Calculated properties

Crystal & System & Method & Remark & Classical barrier for hole capture at charge state 0 (configuration-coordinate diagram) [eV] & Marcus barrier for hole capture in charge state 0 [eV] \\
\hline
monoclinic HfO$_{2}$ & oxygen self-interstitial (O$_{\mathrm{i}}$), total magnetization (μB): 1 for q = +1, 0 for q = 0 & r²SCAN & one vibration describes it poorly; the host also self-traps holes; from an extrapolated curve; such barriers missed their lab check, and real ones can be far lower & 0.20 & 0.19 \\